DFT results

| formula | symmetry | method | result |
|---|---|---|---|
| Na2UTiO6 | R3 | r2SCAN shifted to the HSE06 gap + spin-orbit coupling | long-wavelength limit of the optical refractive index n∞ 1.99; optical permittivity ε_opt 3.97; index of refraction at 589 nm 2.05; zero-frequency electronic birefringence Δn(0) 0.205; birefringence Δn at 589 nm 0.234; Abbe number 23 |
| orthorhombic ZnGeO3 | Pmma | r2SCAN shifted to the HSE06 gap | long-wavelength limit of the optical refractive index n∞ 1.83; optical permittivity ε_opt 3.33; index of refraction at 589 nm 1.86; zero-frequency electronic birefringence Δn(0) 0.060; birefringence Δn at 589 nm 0.063; Abbe number 37 |
| monoclinic K3Y2PuO6 | C2/m | r2SCAN shifted to the HSE06 gap | long-wavelength limit of the optical refractive index n∞ 1.85; optical permittivity ε_opt 3.44; index of refraction at 589 nm 1.90; zero-frequency electronic birefringence Δn(0) 0.111; birefringence Δn at 589 nm 0.131; Abbe number 20 |
| monoclinic YBiS3 | P21/m | r2SCAN+rVV10 shifted to the HSE06 gap | long-wavelength limit of the optical refractive index n∞ 2.73; optical permittivity ε_opt 7.45; index of refraction at 589 nm 2.98; zero-frequency electronic birefringence Δn(0) 0.241; birefringence Δn at 589 nm 0.315; photon energy at which the direct absorption coefficient reaches 1 μm⁻¹ 2.73 eV |
| orthorhombic Sr2FeGaO5 | Cmc21 | r2SCAN+U shifted to the HSE06 gap | long-wavelength limit of the optical refractive index n∞ 1.95; optical permittivity ε_opt 3.78; index of refraction at 589 nm 2.00; zero-frequency electronic birefringence Δn(0) 0.087; birefringence Δn at 589 nm 0.105; Abbe number 24 |
| BaSeS2 | P-421m | r2SCAN+rVV10 shifted to the HSE06 gap | long-wavelength limit of the optical refractive index n∞ 2.53; optical permittivity ε_opt 6.40; index of refraction at 589 nm 2.72; zero-frequency electronic birefringence Δn(0) 0.085; birefringence Δn at 589 nm 0.117; photon energy at which the direct absorption coefficient reaches 1 μm⁻¹ 2.62 eV |
| Tl3HoSb2Se6 | C2/m | r2SCAN+rVV10 shifted to the HSE06 gap | long-wavelength limit of the optical refractive index n∞ 3.72; optical permittivity ε_opt 13.8; index of refraction at 589 nm 4.98; zero-frequency electronic birefringence Δn(0) 0.070; birefringence Δn at 589 nm 0.095; photon energy at which the direct absorption coefficient reaches 1 μm⁻¹ 1.58 eV |
| monoclinic RhSeBr | C2/m | r2SCAN+rVV10 shifted to the HSE06 gap | long-wavelength limit of the optical refractive index n∞ 3.08; optical permittivity ε_opt 9.49; index of refraction at 589 nm 3.84; zero-frequency electronic birefringence Δn(0) 0.465; birefringence Δn at 589 nm 0.528; photon energy at which the direct absorption coefficient reaches 1 μm⁻¹ 1.99 eV |
| monoclinic C8H14N4NiO8 | C2/c | r2SCAN+rVV10 shifted to the HSE06 gap | long-wavelength limit of the optical refractive index n∞ 1.76; optical permittivity ε_opt 3.09; index of refraction at 589 nm 1.79; zero-frequency electronic birefringence Δn(0) 0.346; birefringence Δn at 589 nm 0.383; Abbe number 31 |
| Sr2MnTiO5 | Ima2 | r2SCAN+U shifted to the HSE06 gap | long-wavelength limit of the optical refractive index n∞ 2.10; optical permittivity ε_opt 4.41; index of refraction at 589 nm 2.21; zero-frequency electronic birefringence Δn(0) 0.124; birefringence Δn at 589 nm 0.193; photon energy at which the direct absorption coefficient reaches 1 μm⁻¹ 2.90 eV |
| monoclinic Mn3(PO4)2 | P21/c | r2SCAN+U shifted to the HSE06 gap | long-wavelength limit of the optical refractive index n∞ 1.63; optical permittivity ε_opt 2.67; index of refraction at 589 nm 1.65; zero-frequency electronic birefringence Δn(0) 0.032; birefringence Δn at 589 nm 0.034; Abbe number 58 |
| trigonal RbTb(SeO4)2 | P-3 | r2SCAN shifted to the HSE06 gap | long-wavelength limit of the optical refractive index n∞ 1.62; optical permittivity ε_opt 2.62; index of refraction at 589 nm 1.64; zero-frequency electronic birefringence Δn(0) 0.027; birefringence Δn at 589 nm 0.028; Abbe number 55 |